Computed values

According to r2SCAN+U, K4PaNp3O12 (R-3) has a Np atomic magnetic moment μ(Np) of 1.76 μ_B.